At the DFT (LDA) level, the barium strontium hafnium selenide BaSrHfSe₄ [No. 6] (remark: doubtful: it includes the strain energy of another functional's geometry) shows an enthalpy of mixing ΔH_mix from the P21/m end members Ba₂HfSe₄ and Sr₂HfSe₄ of 11.71 meV/atom.